DFT results

A 2D slab of Sn$_2$SSe$_3$ was studied in PBE+SOC (remark: doubtful), where its ionisation energy equals 6.03 eV. Within PW91, a 2D slab of GaInS$_2$ (+1.5% in-plane biaxial strain) (remark: doubtful) is found to have an ionisation energy of 6.33 eV. Within r²SCAN, a 2D slab of MgSnO$_2$ (remark: doubtful) is found to have an ionisation energy of 3.72 eV. A sheet of GeSe was studied in PBE, where its ionisation energy equals 4.53 eV.